First-principles data

crystal	space group	system	method	V/N [Å3/atom]
Mn3Pd	P-4m2	-	DFT-r2SCAN	14.8
Nb₃Cr₂	I4/mmm	-	DFT-PBEsol	14.9
ordered Sn₂PbS₀.₅Te₂.₅	P3m1	-	DFT-r2SCAN	31.7
potassium hexafluoroaluminate	R3̄	-	DFT-HSE06	15.9
Co₃Ga₂Al	P4/mmm	-	SevenNet-0 (machine-learned potential)	11.9
CrRh₂S₄	Fd3̄m	-	vdW-DF2	19.1
Ge₂SnS₃	P3̄m1	-	BEEF-vdW	22.4
discandium carbide	P3̄m1	under 4 GPa pressure	HISS	17.2